DFT results

tetragonal Pd2Ta3 (space group I4/mmm); PBEsol+DMFT; largest local d moment surviving at long times in the paramagnet: 0.012 μ_B; maximum instantaneous local moment of a d shell: 0.801 μ_B; quasiparticle mass renormalisation: 1.007
tetragonal IrTa2 (space group I4/mmm), uniaxial strain ε = -2% along [001]; r²SCAN; cell length a: 2.913 angstrom; unit-cell edge length c: 11.87 angstrom; mass per unit volume: 18.27 g/cm^3; mean distance to the closest neighbouring atom: 2.776 angstrom; shortest Ir–neighbor distance in the first coordination shell: 2.776 angstrom; largest Ir–ligand distance in the first coordination shell: 2.913 angstrom
monoclinic Sc6AsP2Sb3 (space group C2/m), (010) plane strained biaxially by -0.5%; r²SCAN; largest P–ligand distance in the first coordination shell: 2.697 angstrom; ε_⊥ (normal to the (010) plane): 0.401 %
trigonal AlNiRh (space group P3m1); GGA-PBEsol; volume: 12.9 A^3/atom
rhombohedral SnZr3NbO10 (space group R3m); GGA-PBEsol; D(E) averaged from about 0.4 eV below to about 0.4 eV above E_F: 0.185 states/eV per atom
trigonal InVNbC (space group P-3m1); SevenNet-l3i5 (machine-learned potential); incompressibility: 169 GPa
rhombohedral AlCu4Ni2 (space group R3m), (0001) plane strained biaxially by -2.4%; GGA-PBEsol; cell length a: 2.499 angstrom; unit-cell edge length c: 43.01 angstrom; mass per unit volume: 8.535 g/cm^3; mean distance to the closest neighbouring atom: 2.474 angstrom; shortest Al–neighbor distance in the first coordination shell: 2.434 angstrom; largest Al–ligand distance in the first coordination shell: 2.571 angstrom
cubic SnIr (space group Pm-3m); SCAN; D(E) averaged from about 0.4 eV below to about 0.4 eV above E_F: 0.847 states/eV per atom